First-principles data

N at the Σ3 (112)[1-10] symmetric tilt grain boundary in fcc Ir, 1.38 solute atoms per nm²
functional: RPBE
remark: the same calculation in r2SCAN missed its lab check
most negative segregation energy among the sites, from the most stable site in bulk Ir (negative = attractive): -0.59 eV